Computed values

When orthorhombic LaFeO3 is calculated with r2SCAN+U+rVV10, the net magnetic moment μ is 0.00 μB per atom. As measured, it has a saturation moment per atom of 0.0088 μB (orthorhombic perovskite, single crystal, in a saturating field, weak ferromagnetic moment of canted antiferromagnet).
We ran r2SCAN+rVV10 on Pd2Te3S in P-3m1, #164 and found that its net magnetic moment μ is 0.00 μB per atom.
We ran r2SCAN+rVV10 on Ba5Ga2 in Ibam, #72 and found that its net magnetic moment μ is 0.00 μB per atom.
We ran r2SCAN+rVV10 on MgAl2GeAs4 in I-4, #82 and found that its net magnetic moment μ is 0.00 μB per atom.
We ran r2SCAN on InHf2SbS6 in P-31m and found that its net magnetic moment μ is 0.00 μB per atom.
We ran r2SCAN on SrPdF4 in I4/mcm, #140 and found that its net magnetic moment μ is 0.00 μB per atom.
When spinel Hf3N4 is calculated with r2SCAN, the net magnetic moment μ is 0.00 μB per atom.
We ran HSE06 on Bi2W3O12 in C2/c and found that its net magnetic moment μ is 0.00 μB per atom.
When Sr3Fe2O5F2 in I4/mmm, #139 is calculated with r2SCAN+U, the net magnetic moment μ is 0.00 μB per atom.
We ran r2SCAN+D4 on La4SeSI4 in R-3m, #166 and found that its net magnetic moment μ is 0.00 μB per atom.
When Ba2PtAu2 in Cmce, #64 is calculated with r2SCAN, the net magnetic moment μ is 0.00 μB per atom.
When Ag2Ge13O24 in Pm, #6 is calculated with r2SCAN, the net magnetic moment μ is 0.00 μB per atom.
When Na2Sr4(O2)5 in C2/c, #15 is calculated with r2SCAN, the net magnetic moment μ is 0.00 μB per atom.
When TmLu3Al8 in P3m1, #156 is calculated with r2SCAN (remark: 4f moments left out), the net magnetic moment μ is 0.00 μB per atom.
We ran r2SCAN+rVV10 on Y5CuTe4 in I4/m and found that its net magnetic moment μ is 0.00 μB per atom.
When CuCdAl2Si3BN8 in Pc, #7 is calculated with HSE06, the net magnetic moment μ is 0.00 μB per atom.